[r²SCAN] TaVW (space group No. 129): bulk modulus = 231 GPa
[r²SCAN] Al2BeS4 (space group No. 82): bulk modulus = 60 GPa